- Ca2Ni12As7 in P-6: DFT (PBEsol) ρ (I ∥ a) at 300 K 160 micro-ohm cm, ρc(300 K) 45 micro-ohm cm
- topaz (Al₂SiO₄F₂), electron carriers: r2SCAN with spin–orbit coupling Seebeck coefficient α for a doping density of 1e+18/cm³ at 600 K -482 μV/K, Seebeck coefficient α for a doping density of 1e+19/cm³ at 600 K -287 μV/K, Seebeck coefficient α for a doping density of 1e+20/cm³ at 600 K -116 μV/K
- Sm2SnS5 in Pbam: DFT (r2SCAN) mean longitudinal optical phonon energy 33 meV
- Sr₂MgSbAs in Cmc2₁, no. 36: r2SCAN with spin–orbit coupling a-axis electrical conductivity per relaxation time σ/τ of the undoped material at 600 K 0.00013 ×10¹⁸ per Ω m s, a-axis electrical conductivity per relaxation time σ/τ of the undoped material at 900 K 0.010 ×10¹⁸ per Ω m s, conductivity-to-relaxation-time ratio (undoped, b direction, 600 K) 1.9e-05 ×10¹⁸ per Ω m s, conductivity-to-relaxation-time ratio (undoped, b direction, 900 K) 0.0014 ×10¹⁸ per Ω m s, σc/τ (undoped, 600 K) 3e-05 ×10¹⁸ per Ω m s, σc/τ (undoped, 900 K) 0.0026 ×10¹⁸ per Ω m s